Calculated properties

DFT-r2SCAN gives Ni75Cu17Si8 amorphous alloy (remark: a learned potential made the glass; some cells are partly ordered) a harmonic heat capacity (500 K) of 0.424 J/(g K) and a harmonic heat capacity (600 K) of 0.428 J/(g K).
r²SCAN+rVV10 gives amorphous Sn57In43 oxide (remark: a learned potential made the glass) a harmonic heat capacity (100 K) of 0.159 J/(g K), a harmonic heat capacity (150 K) of 0.234 J/(g K), a harmonic heat capacity (200 K) of 0.292 J/(g K), a harmonic heat capacity (250 K) of 0.335 J/(g K), a harmonic heat capacity (300 K) of 0.367 J/(g K) and a harmonic heat capacity (400 K) of 0.406 J/(g K).
DFT-r2SCAN gives amorphous Co86Zr8B6 (remark: a learned potential made the glass) a harmonic heat capacity (100 K) of 0.229 J/(g K), a harmonic heat capacity (150 K) of 0.307 J/(g K), a harmonic heat capacity (200 K) of 0.348 J/(g K), a harmonic heat capacity (250 K) of 0.372 J/(g K), a harmonic heat capacity (300 K) of 0.386 J/(g K) and a harmonic heat capacity (400 K) of 0.402 J/(g K).
r²SCAN+rVV10 gives a-Al2O3–HfO2–SrO (60 mol% Al2O3, 24 mol% HfO2, 16 mol% SrO) (remark: a learned potential made the glass) a harmonic heat capacity (500 K) of 0.668 J/(g K) and a harmonic heat capacity (600 K) of 0.699 J/(g K).